First-principles data

According to LAK on r2SCAN geometries, heavily doped InGaZnO4 (R3m) in which 1.4×10²¹ boron atoms per cm³ replace 11.1% of the indium atoms (crystal with Ga and Zn in separate layers, periodic array of neutral dopants, at the undoped r2SCAN lattice, site symmetry m, no spin-orbit coupling) (remark: not checked against measurements; another form is close in energy, and other methods may prefer it) has a conduction electron group velocity as a fraction of the undoped band's at the filling level for one electron per dopant atom, corrected for folding by the dopant superlattice of 0.95, a fraction of spectral weight remaining in the unfolded conduction band at the one-electron-per-dopant filling level of 89 %, a B character of the conduction band at the Fermi level corresponding to one electron per dopant of 0.7 % and a contribution of the replaced host atom to the conduction band before doping, at the Fermi level for one electron per dopant of 2.9 %.
At the LAK on r2SCAN geometries level, InGaZnO4 (R3m) with Hf on 4% of the Zn sites (4.9×10²⁰ cm⁻³) (crystal with Ga and Zn in separate layers, periodic array of neutral dopants, at the undoped r2SCAN lattice, no spin-orbit coupling) (remark: not checked against measurements) shows a Fermi velocity relative to that of the undoped band, corrected for supercell zone folding of 1, a Bloch spectral weight of the unfolded band at the Fermi level E_F of 98 %, a projection of the band onto Hf atoms at the Fermi surface of 0.3 % and a projected weight of the undoped band on the atom to be replaced, at the Fermi surface of 0.3 %.
At the HSE06 on r2SCAN geometries level, Pb-doped Si3Ge (P-4m2, 3.12% of Ge sites substituted, 3.8×10²⁰ cm⁻³) (ordered alloy, periodic array of neutral dopants, at the undoped r2SCAN lattice, no spin-orbit coupling) (remark: not checked against measurements) shows a conduction electron group velocity as a fraction of the undoped band's at the filling level for one electron per dopant atom, corrected for folding by the dopant superlattice of 1.01, a fraction of spectral weight remaining in the unfolded conduction band at the one-electron-per-dopant filling level of 99 %, a Pb character of the conduction band at the Fermi level corresponding to one electron per dopant of 2.0 % and a contribution of the replaced host atom to the conduction band before doping, at the Fermi level for one electron per dopant of 1.3 %.
At the LAK on r2SCAN geometries level, GaAs (F-43m) with Sb on 6.25% of the As sites (1.4×10²¹ cm⁻³) (periodic array of neutral dopants, at the undoped r2SCAN lattice, no spin-orbit coupling) (remark: not checked against measurements) shows a conduction electron group velocity as a fraction of the undoped band's at the filling level for one electron per dopant atom, corrected for folding by the dopant superlattice of 1.01, a fraction of spectral weight remaining in the unfolded conduction band at the one-electron-per-dopant filling level of 97 %, a Sb character of the conduction band at the Fermi level corresponding to one electron per dopant of 2.8 % and a contribution of the replaced host atom to the conduction band before doping, at the Fermi level for one electron per dopant of 2.4 %.
According to DFT (r2SCAN), C-substituted AlSb (F-43m, 1.56% C occupancy on the Al site, 2.7×10²⁰ cm⁻³) (periodic array of neutral dopants, at the undoped r2SCAN+rVV10 lattice, no spin-orbit coupling) (remark: not checked against measurements) has a conduction electron group velocity as a fraction of the undoped band's at the filling level for one electron per dopant atom, corrected for folding by the dopant superlattice of 0.89, a fraction of spectral weight remaining in the unfolded conduction band at the one-electron-per-dopant filling level of 74 %, a C character of the conduction band at the Fermi level corresponding to one electron per dopant of 5.7 % and a contribution of the replaced host atom to the conduction band before doping, at the Fermi level for one electron per dopant of 0.7 %.
According to TASK on r2SCAN geometries, cubic SrTiO3 (Pm-3m) with Nb on 3.7% of the Ti sites (6.2×10²⁰ cm⁻³) (periodic array of neutral dopants, at the undoped r2SCAN lattice, no spin-orbit coupling) (remark: not checked against measurements; forms that distort the whole host were lower) has a Fermi velocity relative to that of the undoped band, corrected for supercell zone folding of 1.03, a Bloch spectral weight of the unfolded band at the Fermi level E_F of 94 %, a projection of the band onto Nb atoms at the Fermi surface of 4.1 % and a projected weight of the undoped band on the atom to be replaced, at the Fermi surface of 3.6 %.
At the TASK on r2SCAN geometries level, 3C-SiC (F-43m) with Se on 3.12% of the Si sites (1.5×10²¹ cm⁻³) (periodic array of neutral dopants, at the undoped r2SCAN lattice, site symmetry -43m, no spin-orbit coupling) (remark: not checked against measurements; another form is close in energy, and other methods may prefer it; the mass is rough, as the band is strongly mixed) shows a Fermi velocity relative to that of the undoped band, corrected for supercell zone folding of 0.74.
According to TASK on r2SCAN geometries, InAlP2 (P-4m2) with Si on 12.5% of the Al sites (1.4×10²¹ cm⁻³) (ordered alloy, periodic array of neutral dopants, at the undoped r2SCAN lattice, no spin-orbit coupling) (remark: not checked against measurements) has a Fermi velocity relative to that of the undoped band, corrected for supercell zone folding of 0.92, a Bloch spectral weight of the unfolded band at the Fermi level E_F of 91 %, a projection of the band onto Si atoms at the Fermi surface of 8.7 % and a projected weight of the undoped band on the atom to be replaced, at the Fermi surface of 2.3 %.
At the r2SCAN on r2SCAN+rVV10 geometries level, Si-doped 2H-MoS2 (P63/mmc) with 2.08% of S sites substituted (7.7×10²⁰ cm⁻³) (bulk layered crystal, periodic array of neutral dopants, at the undoped r2SCAN+rVV10 lattice, no spin-orbit coupling) (remark: not checked against measurements) shows a normalised unfolded VB group velocity vs. the undoped VB, at the one-hole-per-dopant Fermi level of 0.73, a spectral weight kept by the valence band after unfolding, at the nominal E_F for one hole per dopant of 65 %, a share of the band on Si in the valence band at the level that one hole per dopant would reach of 3.9 % and a valence-band character on the replaced host atom in the undoped crystal at the one-hole-per-dopant Fermi level of 0.7 %.
At the HSE06 on r2SCAN geometries level, oxygen-doped 4H-SiC (P6_3mc) containing 1.3×10²¹ cm⁻³ of substitutional O_Si (2.78% of that sublattice) (periodic array of neutral dopants, site beside 4 C (hexagonal), at the undoped r2SCAN lattice, site symmetry m, no spin-orbit coupling) (remark: not checked against measurements; another form is close in energy, and other methods may prefer it) shows a conduction electron group velocity as a fraction of the undoped band's at the filling level for one electron per dopant atom, corrected for folding by the dopant superlattice of 0.94, a fraction of spectral weight remaining in the unfolded conduction band at the one-electron-per-dopant filling level of 85 %, an O character of the conduction band at the Fermi level corresponding to one electron per dopant of 1.1 % and a contribution of the replaced host atom to the conduction band before doping, at the Fermi level for one electron per dopant of 1.9 %.
According to DFT (r2SCAN), As-doped Si3Ge (P-4m2, 0.521% of Si sites substituted, 1.9×10²⁰ cm⁻³) (ordered alloy, periodic array of neutral dopants, site beside 2 Si and 2 Ge, at the undoped r2SCAN lattice, site symmetry mm2, no spin-orbit coupling) (remark: not checked against measurements; another form is close in energy, and other methods may prefer it) has a Fermi velocity relative to that of the undoped band, corrected for supercell zone folding of 0.98, a Bloch spectral weight of the unfolded band at the Fermi level E_F of 97 %, a projection of the band onto As atoms at the Fermi surface of 1.4 % and a projected weight of the undoped band on the atom to be replaced, at the Fermi surface of 0.4 %.
According to TASK on r2SCAN geometries, ZnO (hexagonal, P63mc) with 6.25% As occupancy on the Zn site (2.6×10²¹ cm⁻³) (periodic array of neutral dopants, at the undoped r2SCAN lattice, site symmetry m, no spin-orbit coupling) (remark: not checked against measurements; the mass is rough, as the band is strongly mixed) has a Fermi velocity relative to that of the undoped band, corrected for supercell zone folding of 0.80.